Calculated properties

Calculations on SrLi$_2$ (space group P6/mmm) with HSE06 (remark: without LO-TO splitting) yield a highest zone-center phonon of 284 cm⁻¹.
Calculations on Sr$_2$YScAg$_4$Zn$_2$ (space group C222) with PBEsol (remark: without LO-TO splitting) yield a highest zone-center phonon of 200 cm⁻¹.
Calculations on Ni$_2$GeO$_4$ (space group Fd$\bar{3}$m) with SevenNet-l3i5 (machine-learned potential) (remark: without LO-TO splitting) yield a highest zone-center phonon of 705 cm⁻¹.
With PET-OMAD-S (machine-learned potential), we obtain for TiTa$_2$Pt (space group Ama2) (remark: without LO-TO splitting) a highest zone-center phonon of 321 cm⁻¹.
Calculations on A15 V$_3$Al (+1.5% strain along [110], no Poisson relaxation) with MACE-MPA-0 (machine-learned potential) (remark: doubtful: the cells may differ in a second way, such as a distortion that only some of them made, so their differences needn't come from the stated change; without LO-TO splitting) yield a highest zone-center phonon of 292 cm⁻¹.
Calculations on BaZnO$_2$ (space group Cmcm) (+1% isotropic strain within the (010) plane) with r²SCAN (remark: without LO-TO splitting) yield a highest zone-center phonon of 635 cm⁻¹.
With PBEsol, we obtain for Be$_2$Zn$_3$S$_3$Te$_2$ (space group R3m) (remark: without LO-TO splitting) a highest zone-center phonon of 601 cm⁻¹.
With PET-OMat-S (machine-learned potential), we obtain for CdHgSe$_2$ (space group P4/mmm) (remark: without LO-TO splitting) a highest zone-center phonon of 140 cm⁻¹.
Calculations on Cs2HgTe2 (space group I4/mmm) with PBEsol (remark: without LO-TO splitting) yield a highest zone-center phonon of 209 cm⁻¹.
Calculations on SrFeIrP$_2$ (space group I$\bar{4}$m2) with r²SCAN (remark: without LO-TO splitting) yield a highest zone-center phonon of 409 cm⁻¹.
Calculations on W2Mo2S7Se (space group P3m1) (-0.75% biaxial strain in the (0001) plane) with GFN1-xTB (tight binding) (remark: doubtful: it relaxed to a cell whose proportions differ from the given one's by over 8%; without LO-TO splitting) yield a highest zone-center phonon of 449 cm⁻¹.
Calculations on CaScLi$_2$Ga$_2$ (space group P$\bar{3}$m1) with PET-OMat-S (machine-learned potential) (remark: without LO-TO splitting) yield a highest zone-center phonon of 384 cm⁻¹.